We ran PBEsol on ordered AgBr0.5Cl0.5 [P4/mmm, no. 123] and found that its calculated band gap is 0.39 eV.
We ran HSE06@PBE on a (11-20) slab of ordered CdSe0.5Te0.5 [P3m1, no. 156] (9.1 Å slab) and found that its calculated smallest direct gap is 2.102 eV.
We ran HSE06 on an isolated sheet of CdCl2-type CoCl2 (3L) (remark: doubtful: the differences between the cells may be largely numerical noise or rounding) and found that its ionization potential is 7.94 eV.
We ran PBEsol on LiSbTe2 [P-3m1, no. 164] and found that its energy of formation is -0.44 eV per atom.
We ran MACE-MPA-0 (machine-learned potential) on a (110) slab of RuPdZnPb [P4mm, no. 99] (9.1 Å slab) and found that its surface energy is 0.72 J/m².
We ran r²SCAN on a (110) slab of α-Fe (9.8 Å slab) and found that its net moment is 2.65 μB per atom.
When a (100) slab of CoNiB2 [C2/m, no. 12] (3.6 Å slab) is calculated with PBE, the work function is 4.99 eV.
When a sheet of BiSbTe3 [C2/m] (1 layer) is calculated with PBE+D3, the electron affinity is 4.28 eV.
When C incorporated on the N sublattice in willemite-II Si3N4 [I-43d, no. 220] (1/16 substitution) is calculated with PBE (remark: doubtful: it includes the strain energy of another functional's geometry), the substitution energy is 2.97 eV.
When a (010) slab of Ca2In [Pnma, no. 62] (8.0 Å slab) is calculated with PBEsol, the mean distance to the nearest neighbour is 3.198 Å, the distance between the film's outermost nuclei is 5.639 Å and the shortest distance between two atoms is 3.120 Å.
When a (11-20) slab of MnNbAs2 [P-3m1, no. 164] (6.8 Å slab) is calculated with PW91 (remark: doubtful: it includes the strain energy of another functional's geometry), the surface energy is 1.25 J/m².
When Hf3ZrC2N2 [Pm, no. 6] is calculated with PBEsol, the lattice constant a is 5.593 Å, the lattice constant b is 3.231 Å and the lattice constant c is 5.594 Å.